Ir5MgW4 [P4/mmm] was studied in r2SCAN, where its real permittivity ε′ at 633 nm equals 5.2 and its imaginary part of the dielectric function at 633 nm equals 30.